| crystal | space group | lab value | method | result |
|---|---|---|---|---|
| monoclinic Ga$_{15}$CrSi$_{16}$O$_{48}$ | Cm | - | PBE0 | density 4.20 g/cm³; energy above competing phases 91 meV/atom |
| BaIrO3 | C2/c | density 9.17 g/cm³ (6H, crystallographic density) | r²SCAN+rVV10 | density 9.28 g/cm³; energy above competing phases 27 meV/atom; cohesive energy 5.52 eV/atom; states at Fermi level 0.40 per eV per atom |
| AuAl16Ti7O40 | Fmm2 | - | r2SCAN meta-GGA | density 4.06 g/cm³; energy above competing phases 53 meV/atom; cohesive energy 6.35 eV/atom |
| cubic MgIn$_7$Si$_4$F$_{24}$ | P-43m | - | r2SCAN meta-GGA | density 3.90 g/cm³; energy above competing phases 158 meV/atom; cohesive energy 4.33 eV/atom |
| monoclinic MgAl(HPO$_4$)(PO$_4$)·2H$_2$O | P2$_1$ | - | r2SCAN meta-GGA | density 2.46 g/cm³; energy above competing phases 8 meV/atom; cohesive energy 4.87 eV/atom |
| trigonal Hg$_2$Sb$_3$ | P-31m | - | r²SCAN+rVV10 | density 7.55 g/cm³; energy above competing phases 99 meV/atom; cohesive energy 1.88 eV/atom; states at Fermi level 0.05 per eV per atom |
| ludwigite-type Ni$_5$HfO$_4$(BO$_3$)$_2$ | - | - | r²SCAN+U | density 6.10 g/cm³; energy above competing phases 79 meV/atom |
| orthorhombic PrAgAl | Imm2 | - | r2SCAN meta-GGA | density 6.50 g/cm³; energy above competing phases -16 meV/atom; states at Fermi level 0.59 per eV per atom |
| tetragonal ZrNbN | P4/nmm | - | r2SCAN meta-GGA | density 7.58 g/cm³; energy above competing phases 42 meV/atom; cohesive energy 6.90 eV/atom; states at Fermi level 0.46 per eV per atom |
| NiPtSi | F-43m | - | r2SCAN meta-GGA | density 11.27 g/cm³; cohesive energy 5.62 eV/atom; states at Fermi level 0.543 per eV per atom |
| cubic Mo$_3$Co$_3$N | Fd-3m | - | r2SCAN meta-GGA | density 9.52 g/cm³; energy above competing phases 12 meV/atom; cohesive energy 5.27 eV/atom; states at Fermi level 0.64 per eV per atom |
| tetragonal Sc$_2$RhGa$_8$ | P4/mmm | - | r2SCAN meta-GGA | density 6.74 g/cm³; energy above competing phases 0 meV/atom; cohesive energy 3.84 eV/atom; states at Fermi level 0.32 per eV per atom |
| zinc-blende GaP | F-43m | density 4.13 g/cm³ (theoretical density), cohesive energy 165.6 kcal/mol (298 K) | r²SCAN+rVV10 | density 4.16 g/cm³; energy above competing phases -438 meV/atom; cohesive energy 3.80 eV/atom |
| SiAsS | Pnna | - | optB86b-vdW | density 3.26 g/cm³; energy above competing phases -5 meV/atom |
| cubic MnSc$_2$S$_4$ | Fd-3m | density 3.03 g/cm³ (spinel) | r2SCAN meta-GGA | density 3.04 g/cm³; energy above competing phases -14 meV/atom; cohesive energy 5.20 eV/atom |
| Lu7Bi8RhO32 | C2 | - | B3LYP | density 9.36 g/cm³ |
| orthorhombic TbRhSb | Pnma | - | r²SCAN+rVV10 | density 10.12 g/cm³; energy above competing phases -58 meV/atom; states at Fermi level 0.47 per eV per atom |
| α-P$_4$S$_7$ | - | density 2.19 g/cm³ (α, 290 K, monoclinic) | r²SCAN+rVV10 | density 2.21 g/cm³; energy above competing phases -16 meV/atom; cohesive energy 3.47 eV/atom |
| cubic Sc$_3$Zn$_3$O | Fd-3m | - | r2SCAN meta-GGA | density 5.40 g/cm³; energy above competing phases -8 meV/atom; cohesive energy 4.00 eV/atom; states at Fermi level 0.51 per eV per atom |
| orthorhombic CuIn$_{32}$As$_7$P$_{24}$ | Cmm2 | - | r²SCAN+rVV10 | density 5.00 g/cm³; energy above competing phases 43 meV/atom; cohesive energy 3.35 eV/atom |
| Ca3Al3TaSi2O14 | P321 | density 4.04 g/cm³ (langasite type, single crystal, 298 K) | r2SCAN meta-GGA | density 4.02 g/cm³; energy above competing phases 13 meV/atom; cohesive energy 6.53 eV/atom |
| orthorhombic SrAg$_2$SnS$_4$ | I222 | - | r2SCAN meta-GGA | density 4.75 g/cm³; energy above competing phases -7 meV/atom; cohesive energy 3.70 eV/atom |
| MgHf3Fe8 | R3m | - | DFT (PBEsol) | density 10.46 g/cm³; energy above competing phases 6 meV/atom; states at Fermi level 0.72 per eV per atom |
| hexagonal Nb$_4$Cu$_3$ | P6/mmm | - | r2SCAN meta-GGA | density 8.78 g/cm³; energy above competing phases 29 meV/atom; cohesive energy 5.31 eV/atom; states at Fermi level 0.83 per eV per atom |